Computed values

crystal; case; functional; remark; result
otherwise H-covered Si0.5Ge0.5(001)-2×1, strained to the lattice of Si (−2.0%); reaction SiH2Cl2(g) → SiH2Cl* + Cl* (dissociative adsorption) at the two atoms of one dimer (bare Si and bare Si), 2.36 nm² cell; transition-state theory on rev-vdW-DF2//r²SCAN+rVV10; "r2SCAN+rVV10 missed its lab check on barriers; one random arrangement of the alloy"; "log10 of the rate in s⁻¹ per unoccupied site for gas-phase reactant at 1 Torr crossing the barrier at 400 °C 2.5; log10 of the rate in s⁻¹ per unoccupied site for gas-phase reactant at 1 Torr crossing the barrier at 600 °C 2.2; log10 of the rate in s⁻¹ per unoccupied site for gas-phase reactant at 1 Torr crossing the barrier at 800 °C 2.1; log10 of the rate in s⁻¹ per unoccupied site for gas-phase reactant at 1 Torr crossing the barrier at 1000 °C 2.1; log10 of the rate constant in s⁻¹ from the adsorbed state at 400 °C 10.9; log10 of the rate constant in s⁻¹ from the adsorbed state at 600 °C 11.1"
H-terminated Ge(111) (one H per surface Ge atom); etch step (*Ge)3GeH + HF(g) → (*Ge)2GeHF + *GeH (HF breaking the Ge-Ge back bond), in-plane cell area of 1.25 nm²; transition-state theory on r²SCAN+rVV10; this method missed its lab check on barriers; "log10 of the forward rate per vacant site (s⁻¹) from the gas at a reactant partial pressure of 1 Torr and 25 °C -25.3; log10 of the forward rate per vacant site (s⁻¹) from the gas at a reactant partial pressure of 1 Torr and 250 °C -13.1; log10 of the forward rate per vacant site (s⁻¹) from the gas at a reactant partial pressure of 1 Torr and 600 °C -6.5; log10 of the rate constant in s⁻¹ for reaction from the adsorbed state at 25 °C -18.9"
dimer-reconstructed Si(100)-(2×1) surface with each dimer atom capped by one H; "etch step (*Si)SiCl3 + HCl(g) → *SiH + SiCl4(g) (HCl breaking the last Si-Si back bond; once the site has reacted with 2 HCl), cell area 1.18 nm²"; transition-state theory on rev-vdW-DF2//r²SCAN+rVV10; "r2SCAN+rVV10 missed its lab check on barriers; a lower path may exist; other bonds change too"; "base-10 logarithm of the forward rate per unoccupied site in s⁻¹, from the gas at 1 Torr, 25 °C -28.7; base-10 logarithm of the forward rate per unoccupied site in s⁻¹, from the gas at 1 Torr, 250 °C -15.1; base-10 logarithm of the forward rate per unoccupied site in s⁻¹, from the gas at 1 Torr, 600 °C -7.8; log10 of the rate constant (s⁻¹) from the adsorbed state at 25 °C -22.3; log10 of the rate constant (s⁻¹) from the adsorbed state at 250 °C -7.8"
β-Si3N4(0001), surface coverage 6.0 NH2 nm⁻² and 6.0 NH nm⁻²; "reaction N-H* + Si2Cl6 → N-Si(SiCl3)Cl2* + HCl (first ligand exchange; SiCl3 = trichlorosilyl), surface supercell of 1.50 nm²"; transition-state theory on r²SCAN+rVV10; this method missed its lab check on barriers; "log10 of the rate in s⁻¹ per unoccupied site for gas-phase reactant at 1 Torr crossing the barrier at 100 °C 2.1; log10 of the rate in s⁻¹ per unoccupied site for gas-phase reactant at 1 Torr crossing the barrier at 200 °C 1.5; log10 of the rate in s⁻¹ per unoccupied site for gas-phase reactant at 1 Torr crossing the barrier at 300 °C 1.1; log10 of the rate in s⁻¹ per unoccupied site for gas-phase reactant at 1 Torr crossing the barrier at 400 °C 0.8; log10 of the rate constant in s⁻¹ from the adsorbed state at 100 °C 6.2; log10 of the rate constant in s⁻¹ from the adsorbed state at 200 °C 7.6"
a-SiO2 surface, OH coverage 4.1 nm⁻²; "reaction O-SiH3* + H2O → O-SiH2(OH)* + H2 (co-reactant's ligand exchange; following O-H* + SiH3(NiPr2) → O-SiH3* + HNiPr2; the grafted Si is bonded to one O of the surface), surface supercell of 1.45 nm²"; transition-state theory on HSE06-D3(BJ)//r²SCAN+rVV10; "r2SCAN+rVV10 missed its lab check on barriers; one patch of a glass that a learned potential made"; "log10 of the rate in s⁻¹ per unoccupied site for gas-phase reactant at 1 Torr crossing the barrier at 100 °C -7.4; log10 of the rate in s⁻¹ per unoccupied site for gas-phase reactant at 1 Torr crossing the barrier at 200 °C -5.9; log10 of the rate in s⁻¹ per unoccupied site for gas-phase reactant at 1 Torr crossing the barrier at 300 °C -5.0; log10 of the rate in s⁻¹ per unoccupied site for gas-phase reactant at 1 Torr crossing the barrier at 400 °C -4.3; log10 of the rate constant in s⁻¹ from the adsorbed state at 100 °C -4.6; log10 of the rate constant in s⁻¹ from the adsorbed state at 200 °C -1.6"
clean silicon (001) surface with a 2×1 reconstruction; "reaction PH3(g) → PH2* + H* (dissociative adsorption; PH2 goes to the Si atom and H to the C atom) at the two atoms of one dimer (bare Si and bare C), surface supercell of 2.36 nm²"; transition-state theory on RPBE//r²SCAN+rVV10; r2SCAN+rVV10 missed its lab check on barriers; "log10 of the rate in s⁻¹ per unoccupied site for gas-phase reactant at 1 Torr crossing the barrier at 400 °C 0.2; log10 of the rate in s⁻¹ per unoccupied site for gas-phase reactant at 1 Torr crossing the barrier at 600 °C 0.8; log10 of the rate in s⁻¹ per unoccupied site for gas-phase reactant at 1 Torr crossing the barrier at 800 °C 1.2; log10 of the rate in s⁻¹ per unoccupied site for gas-phase reactant at 1 Torr crossing the barrier at 1000 °C 1.5"